DFT results

| compound | system | method | remark | result |
|---|---|---|---|---|
| bare Ru(0001) | band of the C-O stretch of CO bonded to W (the higher in wavenumber of 2 such; one mode per cell) at the reacting site after the step W(CO)5* → W(CO)4* + CO* (earlier: W(CO)6 dissociates at its bond to CO), 1.0 nm² cell | r²SCAN+rVV10 | the product may have lower forms | average length of the stretching bonds 1.144 Å; bond-parallel Cartesian force constant k_∥ between the two bonded atoms 104.4 eV/Å² |
| otherwise clean Si(111)-2×2 with adatoms | band of the Ge-H stretch of GeH bonded to three Si (one mode per cell) at the reacting site before the step H* + H* → H2(g) (at an adatom and the nearest rest atom (Si-H and Ge-H)), 1.5 nm² cell | rev-vdW-DF2 | - | average length of the stretching bonds 1.555 Å |
| α-cristobalite SiO₂(101) with a single-silanol density of 4.9 nm⁻² | band of the O-H stretch of hydrogen-bonded OH bonded to Si (one mode per cell) at the reacting site before the step O-HfCl3* + iPrOH → O-HfCl2(OiPr)* + HCl (earlier: HfCl4 binds at O-H and loses Cl as HCl), 1.6 nm² cell | DFT-PBEsol | - | average length of the stretching bonds 0.985 Å |
| amorphous Si3N4 with 4.3 F and 4.3 NH per nm² | band of the Si-N stretch of NH bonded to two Si (mixed with the Si-F stretch of F bonded to Si; one mode per cell), 1.2 nm² cell | r²SCAN+rVV10 | one small patch, and a learned potential made the glass | average length of the stretching bonds 1.691 Å; bond-parallel Cartesian force constant k_∥ between the two bonded atoms 23.2 eV/Å²; fraction of the band's vibrational character from the assigned motion 40 % |
| bare (111)-oriented Ir | band of the O-H stretch of weakly hydrogen-bonded OH bonded to two Ir (one mode per cell) at the reacting site after the step H2O → OH* + H* (H2O dissociates at a bond to H), 1.0 nm² cell | rev-vdW-DF2 | the product may have lower forms | average length of the stretching bonds 0.985 Å |
| AlN(10-10) with 1 ML NH₂ atop surface Al and 1 ML H atop surface N (one per site) | band of the antisymmetric Al-N stretch of NH bonded to three Al (one mode per cell) at the reacting site after the step N-H* + HfCl4 → N-HfCl3* + HCl, 0.9 nm² cell | rev-vdW-DF2 | the product may have lower forms | average length of the stretching bonds 1.885 Å |
| hydroxylated α-Al₂O₃(1-102) surface with 4.1 terminal and 4.1 bridging OH groups per nm² | band of the Al-O stretch of OH bonded to Al (one mode per cell) at the reacting site before the step O-H* + SiMe3(NMe2) → O-SiMe3* + HNMe2, 1.2 nm² cell | rev-vdW-DF2 | - | average length of the stretching bonds 1.806 Å |
| adsorbate-free InAs(110) | band of the Mo-Cl stretch of Cl bonded to Mo (one mode per cell) at the reacting site after the step MoO2Cl2 → MoO2Cl* + Cl*, 1.6 nm² cell | rev-vdW-DF2 | the product may have lower forms | average length of the stretching bonds 2.250 Å |